First-principles data

| Crystal | Symmetry | Case | Method | Remark | Result | lab value |
|---|---|---|---|---|---|---|
| CuNaC2 | P4/mmm, no. 123 | -1% equibiaxial strain in (110) | r2SCAN+D4 | - | energy difference ΔE with respect to the unstrained lattice 2.787 meV atom⁻¹; mean biaxial stress (tension positive) -2.727 GPa | - |
| Rh2IrTa3Zr6 | Cmmm, no. 65 | - | r2SCAN+D3(BJ) | - | heat of formation -0.42 eV/atom | - |
| SrCO3 | R3m, no. 160 | - | PBEsol | - | heat of formation -2.35 eV/atom | SrCO3 (Pnma): formation enthalpy = -1220.1 kJ/mol (298 K) |
| Be3SnS2Te2 | P3m1 | at 6 GPa | HSE06 | - | volume 18.7 Å³/atom | - |
| Al2GaBP4 | Pm, no. 6 | - | GFN1-xTB (tight binding) | - | volume 19.2 Å³/atom | - |
| ordered Ge0.9Si0.1 | I-4, no. 82 | - | r2SCAN+SOC | - | heat of formation 0.00 eV/atom | - |
| Ba2CoAgC | P4/mmm | - | PBEsol | - | D(E) averaged from about 0.4 eV below to about 0.4 eV above EF 0.689 states/eV per atom; ω_max(Γ) of the simulation cell 780.1 cm-1 | - |
| AgF2H | P63/mmc, no. 194 | [1-100], [0001] shear strain component = +4.5% | r2SCAN+D3(BJ) | without LO-TO splitting | top zone-centre optical mode 2057 cm-1 | - |